PBEsol on HSE06 geometries gives the F–Zn complex (FO–ZnAl) in alpha-Al2O3 [#167] (charge +1, spin 1/2, about C1 symmetry, nucleus: O with 3 Al at 1.88 to 1.89 Å and 1 Zn at 2.17 Å, 2.57 Å from the atom with the most spin) a ¹⁷O hyperfine coupling (Axx + Ayy + Azz)/3 of -10.3 MHz, an anisotropic part b of the ¹⁷O hyperfine interaction (A∥ = a_iso + 2b) of -12.1 MHz, a CQ(¹⁷O) of 2.64 MHz and a spin-up minus spin-down electron count in the atom's Voronoi cell of 0.074 electrons.